Task: estimate the hybrid DFT (HSE06) result for the point defect Au_Mo in molybdenite (moly disulfide) in P63/mmc, #194 (remark: spin-orbit coupling matters here, and is left out; less sure for a partly filled d or f shell).
Answer: transition level ε(1−/0) measured from the VBM 0.71 eV and transition level ε(1−/0) measured down from the CBM 0.74 eV

Q: What does hybrid DFT (HSE06) give for the point defect Ru_Al in aluminium nitride (remark: less sure for a partly filled d or f shell; the host's gap may be too narrow)?
A: The transition level ε(1+/2+) measured from the VBM is 0.83 eV, the transition level ε(1+/2+) measured down from the CBM is 4.77 eV, the transition level ε(0/1+) measured from the VBM is 2.77 eV, the transition level ε(0/1+) measured down from the CBM is 2.83 eV, the transition level ε(1−/0) measured from the VBM is 3.45 eV and the transition level ε(1−/0) measured down from the CBM is 2.15 eV.

Q: What does hybrid DFT (HSE06) give for interstitial Pt in 4H-SiC in P63mc (in its lowest form at each charge) (remark: not checked against measurements)?
A: The transition level ε(0/1+) measured from the VBM is 1.07 eV, the pressure coefficient of the (+1/0) charge transition level with respect to the valence band edge is 4 meV/GPa and the pressure coefficient of the (+1/0) transition level relative to the conduction band, as depth below the CBM is -1 meV/GPa.

Q: What does hybrid DFT (HSE06) give for the C_O–B_Si complex in quartz (silicon(IV) oxide) in P3221, #154 (global-minimum configuration found for each charge state) (remark: its two charges lie on unlike sites or axes; not checked against measurements)?
A: The transition level ε(1−/0) measured from the VBM is 5.18 eV, the pressure coefficient of the (0/-1) charge transition level with respect to the valence band edge is 109 meV/GPa and the pressure coefficient of the (0/-1) transition level relative to the conduction band, as depth below the CBM is -4 meV/GPa.

Task: estimate the r²SCAN+rVV10 result for Se interstitial inside the layer of free-standing monolayer 2H-MoSe2 (remark: the same atoms are lower as another defect; such values missed their lab check).
Answer: transition level ε(1−/0) measured from the VBM 1.60 eV, transition level ε(1−/0) measured down from the CBM -0.03 eV and (0/-1) charge transition level relative to the vacuum level -3.98 eV

Task: estimate the DFT (r2SCAN) result for the Vac_Si–B_Ge complex in zinc-blende Si0.5Ge0.5 in F-43m, #216 (alloy with ordered site occupancies, energetically preferred defect structure taken separately for each charge) (remark: the spin is unsure; not checked against measurements).
Answer: transition level ε(1−/0) measured from the VBM 0.26 eV, pressure coefficient of the (0/-1) charge transition level with respect to the valence band edge -5 meV/GPa and pressure coefficient of the (0/-1) transition level relative to the conduction band, as depth below the CBM -13 meV/GPa

Task: estimate the DD-RSH-CAM result for the point defect Ti_i in elemental silicon (remark: a lower state may be missing; a less sure level; may be too deep; less sure for a partly filled d or f shell; this method missed its lab check).
Answer: transition level ε(0/1+) measured from the VBM 0.90 eV and transition level ε(0/1+) measured down from the CBM 0.18 eV
Experimentally, Si (Fd-3m) has a defect level above the valence band of 0.89 eV (for Ti, donor (0/+), interstitial) and a defect level below the conduction band of 0.28 eV (for Ti, donor (0/+), interstitial).

Task: estimate the hybrid DFT (HSE06) result for the point defect As_i in zinc monoxide (remark: a lower state may be missing; the host's gap may be too narrow; this method missed its lab check).
Answer: transition level ε(1+/3+) measured from the VBM 1.96 eV, transition level ε(1+/3+) measured down from the CBM 0.58 eV, transition level ε(0/1+) measured from the VBM 2.14 eV and transition level ε(0/1+) measured down from the CBM 0.40 eV

Task: estimate the hybrid DFT (HSE06) result for N on O's site in amorphous In-Ga-Zn oxide (In:Ga:Zn = 5:1:6) (at an O site originally bonded to Ga at 1.82 Å, Zn at 1.85 Å, In at 2.06 Å) (remark: a learned potential made the glass; not checked against measurements, and a related check on crystals missed; one site in one model).
Answer: transition level ε(1−/1+) measured from the VBM 1.52 eV

Task: estimate the r²SCAN+rVV10 + spin-orbit coupling result for O2 on P's site in free-standing monolayer phosphorene (remark: such values missed their lab check).
Answer: transition level ε(0/1+) measured from the VBM -0.31 eV, transition level ε(0/1+) measured down from the CBM 1.34 eV, (+1/0) charge transition level relative to the vacuum level -5.51 eV, transition level ε(1−/0) measured from the VBM 0.97 eV, transition level ε(1−/0) measured down from the CBM 0.06 eV and (0/-1) charge transition level relative to the vacuum level -4.23 eV

Q: What does r²SCAN+rVV10 give for Sn_S substitutional impurity in free-standing monolayer SnS with a puckered honeycomb lattice (remark: the same atoms are lower as another defect; an unsure charge correction; such values missed their lab check)?
A: The transition level ε(1+/2+) measured from the VBM is 0.31 eV, the transition level ε(1+/2+) measured down from the CBM is 1.56 eV and the (+2/+1) charge transition level relative to the vacuum level is -4.64 eV.

Q: What does DD-r²SCAN give for the point defect Te_O in monoclinic gallium sesquioxide (3-fold Ga-coordinated O site, mean distance 1.91 Å, total magnetic moment 1 μB for q = +5 and 0 μB for q = +4) (remark: it has rearranged away from the named sites; one charge is never the lowest (negative U); the same atoms are lower as another defect; an unsure charge correction)?
A: The transition level ε(4+/5+) measured from the VBM is 1.76 eV and the transition level ε(4+/5+) measured down from the CBM is 3.78 eV.